Simulation summary

compound & space group & case & functional & remark & result \\
\hline
Mg2PdGeO6 & R3 & - & r²SCAN+rVV10 & - & shear elastic modulus 97 GPa; Young's modulus 247 GPa \\
cubic silver sulphide & Pn-3m, no. 224 & - & HSE06 & - & net spin moment 0.0 μB/atom \\
tetragonal MgCoAlO4 & P4122, no. 91 & - & HSE06 & - & calculated band gap 4.7 eV \\
orthorhombic Al2CS & C222, no. 21 & (101) face & r2SCAN & - & surface formation energy 1.6 J m-2 \\
MgZn2O3 & P63mc & (10-10) surface & r2SCAN & - & ionization potential (IP) 5.5 eV \\
triclinic Zr4Ta4N11 & P-1, no. 2 & - & r2SCAN & - & E_form -1.4 eV per atom \\
double perovskite Ba2LuNbO6 & - & - & HSE06 & - & calculated lowest direct bandgap 4.53 eV \\
triclinic Fe9Si13O29(OH)9N & P1, no. 1 & - & r²SCAN+U+rVV10 & the magnetic order is undecided & maximum on-site magnetic moment 3.46 μB; saturation magnetization 0.49 T; E(lowest non-FM order) − E(FM) 0.0 meV per magnetic atom \\
trigonal Sr2Pt2Al & P3121, no. 152 & - & r2SCAN & - & shear elastic modulus 30 GPa; Young's modulus 78 GPa \\
monoclinic AlTaMoO6 & P21/c, no. 14 & - & HSE06 & - & calculated band gap 1.8 eV \\
tetragonal LiIn3Al2As4Te2 & P-4m2, no. 115 & - & HSE06 & - & calculated lowest direct bandgap 1.47 eV; calculated fundamental gap including spin–orbit effects 1.32 eV \\
tetragonal Cs2CuAl4Si2 & I4/mmm, no. 139 & - & r²SCAN+rVV10 & - & atomic volume 24 Å^3/atom \\
monoclinic BeGaSiN3 & P21, no. 4 & - & HSE06 & - & calculated band gap 5.6 eV \\
Sr3LuScO6 & C2 & (10-1) surface & r2SCAN & - & ionization potential (IP) 3.9 eV \\
tetragonal Mg3HgSe4 & I-42m, no. 121 & - & the study of doping limits (r²SCAN+rVV10, against HSE06's band edges) & - & E_pin(p-type) − E_VBM 0.37 eV; n-type doping limit below the CBM 0.02 eV; doping limit (lesser of n-type and p-type) 0.02 eV \\
orthorhombic K2Sb4O11 & Pmma, no. 51 & - & HSE06 & - & calculated lowest direct bandgap 3.70 eV \\